When the Si_Hf substitutional defect near the interface of Hf₀.₅Zr₀.₅O₂(100) in its orthorhombic phase on amorphous SiO₂ (4.5 Å into orthorhombic Hf₀.₅Zr₀.₅O₂ from interface 1, site bonded to 7 O) is calculated with HISS (remark: one site in one model; shallow levels aren't counted), the stable charge state with the Fermi level at the VBM of orthorhombic Hf₀.₅Zr₀.₅O₂ is 0.00 e and the stable charge q for EF at the CBM of orthorhombic Hf₀.₅Zr₀.₅O₂ is -2 e.